Calculated properties

Calculations on an O atom (neighbours Ga at 1.95 Å (which has 5 O), Zn at 2.02 Å (5 O), Zn at 2.04 Å (4 O), In at 2.25 Å (5 O)) in amorphous InGaZnO4 (cooled at 270 K/ps) (defect-free, quenched sample 5) with r2SCAN meta-GGA (remark: not checked against measurements; a learned potential made the glass) yield an initial-state O 1s binding-energy shift (relative to its element's mean in the defect-free film) of -0.05 eV.